First-principles data

formula & case & functional & remark & relative Gibbs energy of TS2 (hydrogen transfer, 25 °C, separated reactants as zero) [kJ/mol] \\
\hline
the aqueous cleavage of the Si-F bond of Si(OSiH3)3-F (a cluster model of fluorinated SiO2) by water (helped by NH4⁺) & 3 further explicit waters, etchant at 1 mol/L, associative path & PBE0-D3(BJ)/SMD//B3LYP-D4 & this method missed its lab check; in ωB97M-V/SMD it lies below a neighboring minimum, so is no barrier from that side & 57.6 \\